PBEsol run on ZrIr4Sn6, (001) film, about 10 Å thick (on the ordered crystal's own axes) finished: work function = 4.6 eV
HSE06 run on Au2 Sc2 Zn3(100) surface (space group C2/m), 8.8 Å film finished: work function = 3.7 eV
PBEsol run on Ir3 Mg2 Zn3(010) surface (space group Amm2), 17.8 Å film finished: work function = 4.6 eV
r2SCAN run on Mo1 Nb5 W4(101) surface (space group P4/mmm), 9.4 Å film finished: work function = 3.9 eV
r2SCAN+SOC run on Ba1 Rh2 Sn1(10-10) surface (space group P6_3/mmc), 11.8 Å film finished: work function = 3.1 eV
OFR2 run on Ni3GeSi2 (space group P21/m), (100) surface, 11.4 Å film finished: work function = 4.7 eV
PBEsol run on Ca1 N1 Rh1(110) surface (space group P4/mmm), 10.1 Å film finished: work function = 3.4 eV
r2SCAN run on La1 Pd2 Sb2 Zr1, slab model of the (11-20) surface, about 9 Å thick (on the ordered crystal's own axes) finished: work function = 3.7 eV